Calculated properties

* Mo4Se5Te3 [P3m1]: PBE+D3(BJ) V/N 21.2 A^3/atom
* GeHf2O6 [P-3m1]: HSE06@PBE calculated band gap 3.49 eV